orthorhombic yttrium palladium germanide Y4PdGe3 [Pmm2] by r2SCAN → real part of the dielectric function at 633 nm 1.4, imaginary part of the dielectric function at 633 nm 16
orthorhombic NiRuIr2 intermetallic [Pmmm] by r2SCAN → ω_p 5.92 eV, Fermi-surface rms average of v_F 4.36 ×10⁵ m/s, ρλ 6.77 ×10⁻¹⁶ Ω m², minimum plasma energy ħω_p 4.47 eV, largest principal plasma frequency 6.81 eV, best-axis ρλ 5.29 ×10⁻¹⁶ Ω m²
trigonal calcium bismuth rhodium oxide CaBiRhO6 [P-31c] by r2SCAN → mean Bader effective charge Q_B of Ca 1.67 e, mean Bader effective charge Q_B of Bi 2.51 e, mean Bader effective charge Q_B of Rh 1.87 e, mean Bader effective charge Q_B of O -1.01 e
monoclinic copper palladium bromide CuPd2Br6 [C2/c] by r²SCAN+U+rVV10 → Bader volume averaged over Cu sites 14.2 Å3, Bader volume averaged over Pd sites 18.6 Å3, Bader volume averaged over Br sites 30.5 Å3
rhombohedral radium iridium fluoride RaIrF6 [R-3m] by HSE06 → calculated minimum direct band gap 2.14 eV
RhPt4Cu5 [P-1] by r2SCAN → per-atom electron population of the occupied Rh(4d) states 8.3, normalized first moment of the occupied Rh 4d projected density of states about E_F -2.60 eV, per-atom electron population of the occupied Pt(5d) states 9.1, normalized first moment of the occupied Pt 5d projected density of states about E_F -3.35 eV, per-atom electron population of the occupied Cu(3d) states 9.7, normalized first moment of the occupied Cu 3d projected density of states about E_F -2.50 eV
tetragonal FePt4CuGa2 intermetallic [P4/mmm] by r2SCAN → logarithmic volume derivative of the magnetic moment 0.41, bulk modulus 206 GPa
rhombohedral rubidium sodium rhodium fluoride Rb2NaRh3F12 [R-3m] by r²SCAN shifted to the HSE06 gap → refractive index extrapolated to infinite wavelength 1.64, high-frequency dielectric constant 2.71, refractive index at 589 nm 1.69, long-wavelength birefringence 0.057, optical anisotropy Δn (589 nm) 0.086, constringence 20
orthorhombic AlPSe2S2 [P222] by r²SCAN+rVV10 → m*_DOS (electrons) 1.4 mₑ, N_c at 300 K 4.3e+19 cm^-3, ΔE to next CB 0.46 eV, m_h* 1.7 mₑ, m*_DOS,h 1.7 mₑ, effective DOS N_v (T = 300 K) 5.5e+19 cm^-3
tetragonal ScAg4Zn5 intermetallic [P4/mmm] by r2SCAN → average volume per atom 16 Å^3/atom
triclinic CoTcO4Br [P-1] by r²SCAN+U+rVV10 → m*_DOS (electrons) 14 mₑ, N_c at 300 K 1.3e+21 cm^-3, energy of the next same-spin conduction band above the lowest conduction band 0.00 eV, m_h* 6.9 mₑ, m*_DOS,h 8.3 mₑ, effective DOS N_v (T = 300 K) 6e+20 cm^-3
orthorhombic lanthanum plutonium fluoride LaPu2F11 [Ibam] by r²SCAN+U → magnetic moment per atom 0.0 μB per atom
tetragonal calcium zirconium platinum phosphide Ca2ZrPt7P3 [I-4m2] by r2SCAN → average interband ε₂ between 800 and 2500 nm 29
hexagonal CsGdTeSe [P6_3mc] by r²SCAN+rVV10 → calculated minimum direct band gap 1.70 eV, calculated E_g^SOC 1.47 eV
K3H2Br3 [C2/m] by r²SCAN+rVV10 → Bader volume averaged over K sites 22.0 Å3, Bader volume averaged over H sites 9.1 Å3, Bader volume averaged over Br sites 47.7 Å3
La2AgAl7 [P-4m2] by r2SCAN → B_0 76 GPa